We ran HSE06 on CrWCl4F2 (P-1) (remark: doubtful) and found that its calculated E$_{g}$ is 0.83 eV.
When Ti$_{2}$NiAl$_{3}$ (No. 156) (in the Ti$_{2}$AgAl$_{3}$ lattice) is calculated with r2SCAN (remark: without LO-TO splitting), the highest optical phonon frequency at Γ is 277 1/cm.
We ran LDA on Mg5CdS6 (Cm) and found that its calculated E$_{g}$ is 2.59 eV.
We ran vdW-DF3-opt2 on Hf2PtS3Se3 (P3m1) (remark: doubtful: the gap is so narrow that the bands may be inverted) and found that its direction-averaged hole mass m$_{h}$ (harmonic mean) is 0.257 mₑ.
When CuAlSSe (I212121) is calculated with PBEsol, the softest optical mode frequency at q = 0 (negative if unstable) is 62.77 1/cm, the average lattice thermal conductivity at 300 K is 6.037 W/(m K) and the orientation-averaged phonon thermal conductivity at 300 K for isotopically pure material is 6.093 W/(m K).
When Sr$_{2}$Bi$_{2}$O$_{7}$ (No. 74) ((010) in-plane biaxial strain of -0.5%) is calculated with MACE-MPA-0 (machine-learned potential), the softest optical mode frequency at q = 0 (negative if unstable) is 50.70 1/cm.
When Si$_{3}$C (No. 156) is calculated with r2SCAN, the ρλ figure of merit for basal-plane transport is 26.98 10⁻¹⁶ Ω m² and the ρλ product along [001] is 56.00 10⁻¹⁶ Ω m².
When Na$_{3}$VO$_{4}$ (No. 121) is calculated with r2SCAN, the mass density is 2.593 g cm⁻³, the mean nearest-neighbour (NN) spacing is 1.933 angstrom, the unit-cell edge length a is 4.987 angstrom, the unit cell dimension c is 9.469 angstrom and the mean distance d$_{avg}$ of the 4 nearest atoms from the Na site is 2.292 angstrom. In experiments on Na3VO4 (cubic), the density is 2.722 g/cm³.
We ran PET-OMAD-S (machine-learned potential) on Mg$_{3}$CdZn$_{4}$Se$_{8}$ (No. 156) and found that its enthalpy of formation is -0.84 eV per atom.
We ran HISS on Ti$_{5}$Ru (No. 65) and found that its V/N is 16.1 Å3/atom.
We ran LDA on Ag$_{4}$Cu$_{2}$Ga (No. 139) (remark: doubtful: it includes the strain energy of another functional's geometry) and found that its enthalpy of formation is 0.12 eV per atom.
We ran HSE06 on TaCu$_{3}$ (No. 221) (in the TaCo$_{3}$ lattice) and found that its calculated E$_{g}$ is 0.00 eV.
When CrB-type MoB ((001) in-plane biaxial strain of -1.6%) is calculated with r2SCAN (remark: without LO-TO splitting), the highest optical phonon frequency at Γ is 676 1/cm.
We ran LC-ωPBE on SrCaPb$_{2}$TeS$_{3}$ (No. 6) and found that its calculated E$_{g}$ is 6.45 eV.
When Ba$_{2}$Y$_{2}$Ag$_{2}$S$_{2}$Te$_{3}$Se (No. 8) is calculated with r2SCAN, the V/N is 28.7 Å3/atom.
When Al$_{4}$NP$_{3}$ (No. 156) is calculated with GFN1-xTB (tight binding), the stiffness matrix element C44 is 27.96 GPa, the Poisson's ratio (Voigt–Reuss–Hill average) is 0.306, the theoretical Vickers hardness (H$_{v}$, empirical model) is 4.887 GPa, the longitudinal acoustic velocity (polycrystalline average) is 7.094 km s⁻¹, the isotropic aggregate V$_{S}$ is 3.752 km s⁻¹ and the Debye temperature Θ$_{D}$ from the average sound velocity is 464.7 K.